A Si dangling bond (backed by two Si and one Ge, a centre of the Pb family) with added H near the interface of SiO2 on Si0.75Ge0.25(001) strained to Si (0.9 Å into the Si0.75Ge0.25 from interface 1) was studied in hybrid DFT (HSE06) (remark: one site in one model; shallow levels aren't counted; a lower structure may be missing), where its stable charge across the gap of Si0.75Ge0.25 equals 0.00 e.
B on Si's site with added H near the interface of pseudomorphic Si0.75Ge0.25 on Si(001) (3.4 Å into the Si0.75Ge0.25 from interface 1) was studied in TASK (remark: one site in one model; shallow levels aren't counted), where its stable charge across the gap of Si0.75Ge0.25 equals 0.00 e.